Computed values

Task: estimate the r2SCAN result for a (201)-oriented InPd2Th2 surface (P4/mbm, tetragonal) (top layer Pd, then Th).
Answer: outward relaxation of surface Pd atoms relative to the slab center -0.26 Å

Q: What does r2SCAN+rVV10 give for a (001)-oriented In3AgP2Te2 surface (P-4m2, tetragonal) (top layer half a plane of Ag, then Te)?
A: The outward relaxation of surface Ag atoms relative to the slab center is -1.43 Å.

Q: What does r2SCAN give for a (20-1)-oriented Ba2AgP2O8 surface (C2/m, monoclinic) (top layer Ba, then O)?
A: The outward relaxation of surface Ba atoms relative to the slab center is -0.30 Å.

Q: What does r2SCAN+U give for the (01-12) surface of delafossite CoPdO2 (R-3m) (ending in O over CoPd)?
A: The outward relaxation of surface O atoms relative to the slab center is -0.04 Å.

Q: What does r2SCAN+U give for a (100)-oriented Mo2Gd2O7 surface (I41/a, tetragonal) (top layer half a plane of O, then half a plane of GdMo, half a plane of O and GdMoO3)?
A: The outward relaxation of surface O atoms relative to the slab center is -0.16 Å.

Task: estimate the r2SCAN result for a (100)-oriented Al5AuPtSr surface (Imm2, orthorhombic) (top layer Al5AuPtSr, then Al5AuPtSr).
Answer: outward relaxation of surface Al atoms relative to the slab center -0.04 Å, outward relaxation of surface Au atoms relative to the slab center -0.07 Å, outward relaxation of surface Sr atoms relative to the slab center 0.03 Å and outward relaxation of surface Pt atoms relative to the slab center -0.14 Å

Task: estimate the r2SCAN result for a (010)-oriented In6PdRhBa2 surface (Immm, orthorhombic) (top layer 2 In, then Ba2RhPdIn2).
Answer: outward relaxation of surface In atoms relative to the slab center -0.10 Å

Task: estimate the r2SCAN+U result for a (001)-oriented V2CaO4 surface (P21/c, monoclinic) (top layer Ca, then O).
Answer: outward relaxation of surface Ca atoms relative to the slab center -0.27 Å

Task: estimate the r2SCAN result for a (10-10)-oriented MgCaBaF6 surface (P-31c, trigonal) (top layer Mg (out of CaMg), then 2 F, 2 F, Ca (out of CaMg) and 2 F).
Answer: outward relaxation of surface Mg atoms relative to the slab center -0.32 Å

Task: estimate the r2SCAN+rVV10 result for a (011)-oriented BaTeSe3 surface (Pnma, orthorhombic) (top layer half a plane of Te, then Se).
Answer: outward relaxation of surface Te atoms relative to the slab center -0.27 Å

Q: What does r2SCAN give for a (101)-oriented zircon-type yttrium orthoarsenate surface (top layer Y, then 2 O)?
A: The outward relaxation of surface Y atoms relative to the slab center is -0.33 Å.

Task: estimate the r2SCAN result for a (112)-oriented InAgBaGe2 surface (I-4m2, tetragonal) (top layer Ge, then BaAgIn).
Answer: outward relaxation of surface Ge atoms relative to the slab center -0.09 Å